DFT results

When a (11-20)-oriented MgYZn surface (P-62m) is calculated with r²SCAN, the E_surf is 1.2 J/m².
We ran r²SCAN on a (20-1)-oriented α-Ga4GeO8 surface (C2/m) and found that its valence band maximum below the vacuum level is 8.2 eV.
We ran r2SCAN+D4 on Ag3CuF48Ta8 (P-1) and found that its mass density is 5.32 g cm⁻³ and its formation energy with respect to competing phases is 1 meV/atom.
When O7V3Zn (Pnma) is calculated with r2SCANh (remark: the magnetic order is undecided), the maximum atomic magnetic moment μ_max is 0.72 μB, the spontaneous magnetization is 0.26 T and the energy gain of the FM state over the most stable alternative spin configuration is 1 meV per magnetic atom.
We ran r²SCAN on BiLa4Pt2 (Cmcm) and found that its bulk modulus B is 58 GPa.
When Cd2MgSTe2 (Cmc2_1) is calculated with the study of doping limits (r2SCAN+rVV10, against HSE06's band edges), the n-type pinning energy below the CBM is -0.14 eV and the p-type doping limit relative to the valence band maximum is -0.03 eV.
When InLu2Ni2 (Cmmm) is calculated with r²SCAN, the magnetization M is 0.0 μ_B/atom.
When B6Co21Fe2 (Fm-3m) is calculated with r²SCAN, the mean atomic volume is 10 A^3/atom.
We ran r²SCAN on Cu3PtO6 (Cmmm) and found that its mean atomic volume is 10 A^3/atom.
We ran HSE on 10H-SiC (P3m1) and found that its theoretical smallest direct band-gap energy Eg,dir is 4.12 eV, its mass density is 3.24 g cm⁻³ and its formation energy with respect to competing phases is -276 meV/atom. Experimentally, SiC (cubic, F-43m) has a smallest direct gap of 6.0 eV (300 K). Experimentally, SiC (phase not stated) has a density of 3.2 g/cm³ (fibre).
When BiO32Zr15 (P1) is calculated with PBE0, the theoretical bandgap is 1.8 eV.
We ran r2SCAN, against HSE06's band edges on vanadium substituting for Zr in monoclinic O2Zr and found that its donor ionization energy ΔED from the conduction band edge is 3.08 eV, its acceptor charge transition level referenced to the VBM is 2.75 eV, its depth of the defect's deepest level from the nearer band edge is 2.45 eV, its defect-related photoluminescence (PL) peak energy is 1.91 eV and its classical capture barrier is 1.07 eV.
When Ag2GeHgS2Se2 (Pc) is calculated with r²SCAN, the bulk modulus B is 52 GPa.
We ran G0W0 with spin-orbit coupling on Bi8O32Sb7V (P-1) and found that its theoretical bandgap is 3.0 eV.
When the (100) surface of forsterite (Mg2SiO4) (Pnma) is calculated with DD-RSH-CAM, as a correction to r2SCAN, the ionisation energy (DD-RSH-CAM) is 8.24 eV and the electron affinity (EA) from the DD-RSH-CAM hybrid functional is -0.87 eV.
We ran r²SCAN on a (111)-oriented IrTaTi4 surface (P4/mmm) and found that its E_surf is 2.2 J/m².
When SeSn8Te7 (R3m) is calculated with r2SCAN+rVV10, the mean atomic volume is 31 A^3/atom.
We ran r²SCAN on InN2Sc3 (P6_3/mmc) and found that its mean atomic volume is 15 A^3/atom.
When interstitial S in Ti3SiN2 (P63/mmc) is calculated with r²SCAN (remark: with one N atom pushed out of its site), the volume change on inserting one S atom is 17.8 Å3.
We ran r2SCAN+rVV10 on rock-salt PbTe (Fm-3m) and found that its G is 28 GPa and its Young modulus is 69 GPa. When PbTe (Fm-3m) is measured, the shear modulus is 22.6 GPa and the Young's modulus is 54.1 GPa (300 K, ultrasonic pulse-echo).
When sigma-phase Pt4Ta11 is calculated with r²SCAN, the mean atomic volume is 17 A^3/atom.
When a (001)-oriented C16 NiZr2 surface (I4/mcm) (spin-restricted) is calculated with r2SCAN+rVV10, the work function φ is 4.2 eV.
When Ac3Pt5 (P-62m) is calculated with r²SCAN, the mean atomic volume is 24 A^3/atom.
We ran r2SCAN+rVV10 on MoS10Ta4 (Cmcm) (remark: the magnetic order is undecided) and found that its magnetization M is 0.0 μ_B/atom.
We ran r²SCAN on TiRu3O8 (Immm) and found that its G is 102 GPa and its Young modulus is 270 GPa.
When Bi3FeO7 (C2221) is calculated with r2SCAN+rVV10, the maximum atomic magnetic moment μ_max is 2.23 μB, the spontaneous magnetization is 0.00 T and the energy gain of the FM state over the most stable alternative spin configuration is -15 meV per magnetic atom.
When NaAg2SbS4 (P3221) is calculated with DD-RSH-CAM with spin-orbit coupling, the theoretical bandgap difference (lowest direct − fundamental, DD-RSH-CAM) is 0.21 eV.
We ran r²SCAN on AgCu2AsS4 (Pmn21) and found that its mean atomic volume is 19 A^3/atom.
We ran r2SCAN+D4 on a (10-17)-oriented Au2Sb3 surface (R-3m) (remark: perhaps lowered by a distortion) and found that its E_surf is 0.6 J/m².
We ran a learned potential, on a structure that the potential relaxed and DFT didn't on HfSb (Fm-3m) and found that its mean atomic volume of the structure optimised with a machine-learned potential and not with DFT is 23.86 A^3/atom, its MLIP formation energy (MLIP-relaxed structure, no DFT relaxation) is -0.489 eV atom⁻¹ and its MLIP energy above competing phases (MLIP-relaxed structure, no DFT relaxation) is 232 meV/atom.
We ran r²SCAN on Ag13Au3 (Amm2) and found that its G is 29 GPa and its Young modulus is 79 GPa.
When Cu5La3Pd (P-62m) is calculated with r²SCAN, the bulk modulus B is 74 GPa.